First-principles data

1. Si(100)-(2×1), with one F on each dimer atom, surface F atom (bonded to Si; level with the adsorbate-free surface's top heavy atom) beside reacted GaMe3 (split into C2H6Ga (on Si) and CH3 (on Si)), coverage 0.85 per nm²: r2SCAN+rVV10 (remark: other products may be lower) d_F-Si 1.63 Å
2. alpha-quartz silica, F substitutional on O paired with an O monovacancy, charge state 0, C1 symmetry: HSE06 at r2SCAN's lattice bond length r(F–Si) in the defect centre 1.581 Å